Within DFT-r2SCAN, Y2O2(CO3) (Cmcm, no. 63) (at 300 K) is found to have a cubic-to-harmonic force ratio in percent at classical thermal displacements of 13, a four-phonon share of heat-carrying phonon scattering in per cent of 13 and a percentage contribution of tunneling to thermal conductivity of 11.